Calculated properties

[r²SCAN+D3(BJ)] monoclinic Ga8Te5Se3 in Pm, no. 6, Pm-ordered, unlike-pair fraction 19%: energy relative to the Pm order with 36% unlike pairs = 0.155 meV/atom